scalar-relativistic PBE0 gives an isolated pair of neutral K and In atoms (lowest electronic state found, head-on collision, by centre-of-mass energy) (remark: not checked against measurements) a closest-approach distance at 1 eV of 2.407 angstrom, a closest-approach distance at 3 eV of 2.114 angstrom, a closest-approach distance at 10 eV of 1.753 angstrom, a closest-approach distance at 30 eV of 1.433 angstrom, a closest-approach distance at 100 eV of 1.101 angstrom and a closest-approach distance at 300 eV of 0.831 angstrom. scalar-relativistic r2SCAN predicts that an isolated pair of neutral S and Sr atoms (lowest electronic state found, head-on collision, by centre-of-mass energy) (remark: not checked against measurements) has a closest-approach distance at 1 eV of 1.839 angstrom, a closest-approach distance at 3 eV of 1.765 angstrom, a closest-approach distance at 10 eV of 1.595 angstrom, a closest-approach distance at 30 eV of 1.341 angstrom, a closest-approach distance at 100 eV of 1.049 angstrom and a closest-approach distance at 300 eV of 0.780 angstrom. scalar-relativistic ωB97M-V gives an isolated neutral In–Au atom pair (collision: head-on, energy: CM frame, electronic state: lowest found) (remark: not checked against measurements) a closest-approach distance at 1 eV of 2.008 angstrom, a closest-approach distance at 3 eV of 1.923 angstrom, a closest-approach distance at 10 eV of 1.755 angstrom, a closest-approach distance at 30 eV of 1.542 angstrom, a closest-approach distance at 100 eV of 1.271 angstrom and a closest-approach distance at 300 eV of 1.013 angstrom. scalar-relativistic Hartree-Fock predicts that an isolated neutral Al–Au atom pair (collision: head-on, energy: CM frame, electronic state: lowest found) (remark: not checked against measurements) has a closest-approach distance at 1 eV of 1.863 angstrom, a closest-approach distance at 3 eV of 1.760 angstrom, a closest-approach distance at 10 eV of 1.552 angstrom, a closest-approach distance at 30 eV of 1.317 angstrom, a closest-approach distance at 100 eV of 1.049 angstrom and a closest-approach distance at 300 eV of 0.806 angstrom. scalar-relativistic CCSD(T) predicts that an isolated neutral Nb–Cs atom pair (collision: head-on, energy: CM frame, electronic state: lowest found) (remark: not checked against measurements) has a closest-approach distance at 30 eV of 1.578 angstrom, a closest-approach distance at 100 eV of 1.269 angstrom, a closest-approach distance at 300 eV of 0.983 angstrom, a closest-approach distance at 1000 eV of 0.712 angstrom and a closest-approach distance at 3000 eV of 0.510 angstrom. scalar-relativistic CCSD(T) gives an isolated neutral Ge–Lu atom pair (collision: head-on, energy: CM frame, electronic state: lowest found) (remark: not checked against measurements) a closest-approach distance at 1 eV of 1.988 angstrom, a closest-approach distance at 3 eV of 1.861 angstrom, a closest-approach distance at 10 eV of 1.638 angstrom, a closest-approach distance at 30 eV of 1.394 angstrom and a closest-approach distance at 100 eV of 1.122 angstrom. scalar-relativistic CCSD(T) gives an isolated neutral He–Y atom pair (collision: head-on, energy: CM frame, electronic state: lowest found) (remark: not checked against measurements) a closest-approach distance at 1000 eV of 0.2525 angstrom and a closest-approach distance at 3000 eV of 0.143 angstrom. scalar-relativistic MP2 gives an isolated neutral H–Ba atom pair (collision: head-on, energy: CM frame, electronic state: lowest found) (remark: not checked against measurements) a closest-approach distance at 3000 eV of 0.115 angstrom.